Pt₄CuGa intermetallic (C2/m, No. 12) by DFT-PBEsol => calculated electronic band gap 0.0 eV
Ni₆AuZn₅ intermetallic (P2/m, No. 10), (001) surface, 12.5 Å film by DFT (r2SCAN) (remark: doubtful: the cells may differ in a second way, such as a distortion that only some of them made, so their differences needn't come from the stated change) => workfunction 4.7 eV
titanium nickel silicide (Ti₃Ni₂Si₄) (C2/m, No. 12) by MACE-MPA-0 (machine-learned potential) => bulk modulus B 146 GPa
CaLa2SnN (P2/m), P substituting for N, 1 in 6 by hybrid DFT (HSE06) => ΔE_sub 0.9 eV
CuSO4 (P-42c), neutral Ar interstitial, 24-atom cell by hybrid DFT (HSE06) => net magnetic moment of the simulation cell (spin only) 4 μ_B, largest atomic spin magnetic moment 0.773 μ_B
lithium scandium manganese selenide (Li₂ScMnSe₄) (P2/m, No. 10), neutral v_Sc, 32-atom cell by PBEsol+DMFT => maximum PM-phase persistent d-shell moment 3.634 μ_B, largest equal-time local magnetic moment of any d shell 3.804 μ_B
Cu4Zn2SnGeSe8 (C2) by PBEsol+D3(BJ) => volume per atom 22 A^3/atom
MgIn₃Sn₂ intermetallic, (010)-oriented film, about 14 Å thick (on the ordered crystal's own axes), with Ga for the outermost Sn by hybrid DFT (HSE06) => calculated electronic band gap 0.0 eV